Simulation summary

Compound	Symmetry	Method	Remark	Formation energy [eV per atom]
Sn5S2Se4Te4	P3m1	HSE06	doubtful: it includes the strain energy of another functional's geometry	-0.20
FeCoPt2	P4/mmm	r2SCAN	doubtful: it includes the strain energy of another functional's geometry	-0.29
CsNa2As	R-3m	MACE-MPA-0 (machine-learned potential)	-	-0.36
PbAl2HfO6	Amm2	WC	doubtful: it includes the strain energy of another functional's geometry	-2.73
La3V2O7	I4/mmm	mBEEF	not the ground state; doubtful: it includes the strain energy of another functional's geometry	-3.26
SnIn4Te7	P-3m1	r²SCAN+rVV10	-	-0.35
BeZn6Se7	R3m	optB88-vdW	doubtful: it includes the strain energy of another functional's geometry	-0.72
Cd3SbCl3	Pm-3m	PET-OMat-S (machine-learned potential)	-	-0.74
Sn2Nb2O7	C2/m	SevenNet-0 (machine-learned potential)	-	-2.10
WMo7	Fm-3m	MACE-MPA-0 (machine-learned potential)	-	0.43
Ag2UO4	I4/mmm	revTPSS	-	-1.62
Sr4ZnCdSn4O2S12	P-4	r²SCAN+rVV10	-	-1.46